{"compound": "rhombohedral Rb3K3TeS2Se3", "space_group": "R3", "method": "HSE06", "lowest zone-centre optic mode frequency (negative when imaginary) [cm⁻¹]": 41.77}
{"compound": "trigonal Sn3C3Si2", "space_group": "P3m1", "method": "HSE06", "lowest zone-centre optic mode frequency (negative when imaginary) [cm⁻¹]": 53.42}
{"compound": "hexagonal Pt5In", "space_group": "P-62m", "method": "r2SCAN", "lowest zone-centre optic mode frequency (negative when imaginary) [cm⁻¹]": 53.58}
{"compound": "hexagonal PtNi2Cu3", "space_group": "P-6m2", "method": "EAM (force field)", "lowest zone-centre optic mode frequency (negative when imaginary) [cm⁻¹]": 41.68}
{"compound": "rhombohedral PdPtH6", "space_group": "R-3", "system": "+1.6% biaxial strain in (10-10), no Poisson relaxation", "method": "r2SCAN", "lowest zone-centre optic mode frequency (negative when imaginary) [cm⁻¹]": 127.3}
{"compound": "tetragonal Pt5SnSb", "space_group": "P4/mmm", "method": "PET-OMat-S (machine-learned potential)", "lowest zone-centre optic mode frequency (negative when imaginary) [cm⁻¹]": 60.45}
{"compound": "tetragonal CaLiSb", "space_group": "I4/mmm", "method": "r2SCAN", "lowest zone-centre optic mode frequency (negative when imaginary) [cm⁻¹]": 64.93}
{"compound": "L12 FePt3", "space_group": "Pm-3m", "method": "HSE06", "remark": "not the ground state", "lowest zone-centre optic mode frequency (negative when imaginary) [cm⁻¹]": 114.5}